Crystal, System, Functional, Remark, Result
the gas-phase abstraction Ga(C2H5)3 + F → Ga(CH3CH)(C2H5)2 + HF, -, transition-state theory with Eckart tunneling on PW6B95-D3(BJ)//ωB97X-D3(BJ), "in ωB97M-V at 300 °C it's limited by collisions, so only an upper bound; overstated, as the saddle lies below the reactants; the pair may be trapped as a complex", log10(k∞/cm³ molecule⁻¹ s⁻¹) at 100 °C -9.3; log10(k∞/cm³ molecule⁻¹ s⁻¹) at 200 °C -9.2; log10(k∞/cm³ molecule⁻¹ s⁻¹) at 300 °C -9.2; log10(k∞/cm³ molecule⁻¹ s⁻¹) at 400 °C -9.1
"2-atom Fe cluster on hydroxylated monoclinic HfO2(-111), with 2.3 terminal OH and 2.3 bridging OH per nm²", most stable three-dimensional or standing geometry, r2SCAN+rVV10, may include a change of the surface itself, smallest Fe-Fe separation within the cluster 2.18 angstrom; minimum distance to surface O atoms 2.12 angstrom; total Bader charge of the cluster 0.32 e; Σm_Hirshfeld over the cluster atoms (spin only) 6.1 μB; cluster adhesion energy referenced to the unrelaxed gas-phase cluster in its supported shape (positive means bound) 2.22 eV